Formula & Space group & System & Theory & Remark & Principal ⁶⁹Ga hyperfine value (smallest in size) [MHz] & Principal ⁶⁹Ga hyperfine value (middle in size) [MHz] & Principal ⁶⁹Ga hyperfine value (largest in size) [MHz] \\
\hline
wurtzite gallium(III) nitride & - & Fe_Ga–As_N pair, charge 0, spin 5/2, about C3v symmetry, nucleus: Ga with 4 N at 1.96 to 1.97 Å, 5.62 Å from the atom with the most spin & HSE06 & the isotropic part lacks core polarization & -2.63 & -3.08 & -3.08 \\
β-gallium(III) oxide & C2/m & Ti_Ga–Al_Ga pair, charge 0, spin 1/2, on the Ga site with 6 O at a mean 2.00 Å and the Ga site with 6 O at a mean 2.00 Å, about C1 symmetry, nucleus: Ga with 4 O at 1.82 to 1.86 Å, 3.33 Å from the atom with the most spin & HSE06 & rough, as it's sensitive to the k-mesh; the isotropic part lacks core polarization & 39.2 & 39.8 & 43.4 \\